Calculated properties

r²SCAN+U run on InMnF5 in C2/c, monoclinic (remark: elastically unstable) finished: elastic stiffness constant C46 = 14.2 GPa
r²SCAN+rVV10 run on PtSr4 in Cmce, orthorhombic finished: elastic stiffness constant C44 = 6.2 GPa, elastic stiffness constant C55 = 11.0 GPa, elastic stiffness constant C66 = 7.5 GPa
r2SCAN run on ferroelectric RbH2PO4 in Fdd2, orthorhombic finished: elastic stiffness constant C11 = 37.7 GPa, elastic stiffness constant C12 = 28.8 GPa, elastic stiffness constant C13 = 14.5 GPa, elastic stiffness constant C22 = 36.3 GPa, elastic stiffness constant C23 = 14.6 GPa, elastic stiffness constant C33 = 54.2 GPa
r2SCAN run on Rb2ScSi4O10F in I4/m finished: elastic stiffness constant C11 = 193 GPa, elastic stiffness constant C12 = 67.5 GPa, elastic stiffness constant C13 = 26.5 GPa, elastic stiffness constant C33 = 135 GPa, elastic stiffness constant C44 = 42.5 GPa, elastic stiffness constant C66 = 20.3 GPa
r2SCAN run on NbLi8O6 in P-1, triclinic finished: elastic stiffness constant C45 = 1.8 GPa, elastic stiffness constant C46 = -17.8 GPa, elastic stiffness constant C56 = -0.9 GPa
r2SCAN run on Ni3Rb2Se4 in Fddd, orthorhombic finished: elastic stiffness constant C44 = 7.8 GPa, elastic stiffness constant C55 = 5.8 GPa, elastic stiffness constant C66 = 16.4 GPa
r2SCAN run on CuSc2Y in Cmcm, orthorhombic finished: elastic stiffness constant C11 = 98.0 GPa, elastic stiffness constant C12 = 42.2 GPa, elastic stiffness constant C13 = 49.5 GPa, elastic stiffness constant C22 = 109 GPa, elastic stiffness constant C23 = 44.5 GPa, elastic stiffness constant C33 = 78.3 GPa
r2SCAN run on Ga3RhY4 in Pmm2, orthorhombic finished: elastic stiffness constant C44 = 28.6 GPa, elastic stiffness constant C55 = 34.5 GPa, elastic stiffness constant C66 = 56.3 GPa
r2SCAN run on ZnSeO4 in Cmcm, orthorhombic finished: elastic stiffness constant C44 = 41.7 GPa, elastic stiffness constant C55 = 35.5 GPa, elastic stiffness constant C66 = 36.8 GPa
r2SCAN run on Sn4Ni in P4/mmm, tetragonal finished: elastic stiffness constant C11 = 110 GPa, elastic stiffness constant C12 = 61.0 GPa, elastic stiffness constant C13 = 32.8 GPa, elastic stiffness constant C33 = 146 GPa, elastic stiffness constant C44 = 19.9 GPa, elastic stiffness constant C66 = 39.1 GPa
r²SCAN+rVV10 run on ordered Ba0.5Sr2.5As2 in C2/m, monoclinic finished: elastic stiffness constant C44 = 20.7 GPa, elastic stiffness constant C55 = 7.6 GPa, elastic stiffness constant C66 = 28.5 GPa, elastic stiffness constant C15 = 3.5 GPa, elastic stiffness constant C25 = -1.2 GPa, elastic stiffness constant C35 = 1.2 GPa
r2SCAN run on HfLi2O3 in C2/c, monoclinic finished: elastic stiffness constant C46 = -23.0 GPa
r2SCAN run on LaIrIn in Pnma finished: elastic stiffness constant C44 = 40.1 GPa, elastic stiffness constant C55 = 26.8 GPa, elastic stiffness constant C66 = 18.6 GPa
r2SCAN run on Sn4Ga2In in Cmmm, orthorhombic finished: elastic stiffness constant C44 = 8.9 GPa, elastic stiffness constant C55 = 6.7 GPa, elastic stiffness constant C66 = 8.7 GPa
r²SCAN+rVV10 run on Sr3Ge2As4 in P21/c, monoclinic finished: elastic stiffness constant C11 = 86.2 GPa, elastic stiffness constant C12 = 22.8 GPa, elastic stiffness constant C13 = 33.9 GPa, elastic stiffness constant C22 = 88.0 GPa, elastic stiffness constant C23 = 33.9 GPa, elastic stiffness constant C33 = 83.5 GPa
r2SCAN run on Ba4InTaO8 in Cmmm finished: elastic stiffness constant C44 = 42.9 GPa, elastic stiffness constant C55 = 65.5 GPa, elastic stiffness constant C66 = 45.1 GPa